Q: What does rev-vdW-DF2 give for titanium replacing one molybdenum atom 4.6 Å below the tetragonal MoSi2(110) surface terminated by molybdenum and silicon?
A: The vertical offset of Ti above the highest atoms of the clean substrate is -4.54 Å, the Δr(Ti) relative to the lattice site is 0.02 Å, the distance between Ti and the closest Si atom is 2.62 Å, the AIM atomic charge q_Ti is 1.08 e and the largest atomic displacement in the host lattice is 0.03 Å.

Q: What does rev-vdW-DF2 give for Ti-substituted Mo(111) (one host atom replaced in the top layer)?
A: The vertical offset of Ti above the highest atoms of the clean substrate is 0.10 Å, the Δr(Ti) relative to the lattice site is 0.10 Å, the distance between Ti and the closest Mo atom is 2.55 Å, the AIM atomic charge q_Ti is 0.83 e and the largest atomic displacement in the host lattice is 0.04 Å.